formula	system	theory	remark	deuterium kinetic isotope effect (k_H/k_D) on the forward rate constant at 125 °C	deuterium kinetic isotope effect (k_H/k_D) on the forward rate constant at 400 °C	hydrogen/deuterium rate ratio of the back reaction at 125 °C	hydrogen/deuterium rate ratio of the back reaction at 400 °C
ordinary near-interface O atom in the Si4O5N2/Si(001) system	0.5 Å into the amorphous Si4O5N2 from interface 2, total charge +1, reaction: H in a bond of the channel → H on the interface's O	r2SCAN + harmonic transition-state theory	one path at one site in one model; only H's modes are counted; no tunnelling; not checked against measurements	2.3	1.8	4.4	2.4